Computed values

rhombohedral KNbO3 [R3m], -3% biaxial strain in the (11-20) plane | r2SCAN meta-GGA (remark: doubtful) | hole conductivity effective mass (directional harmonic mean) 1.497 mₑ